DFT results

C25H23NS (C2) by rVV10 -> mean S-site bond distance (CN = 2) 1.851 Å
SiS2 (C2) by PBEsol -> mean S-site bond distance (CN = 2) 2.141 Å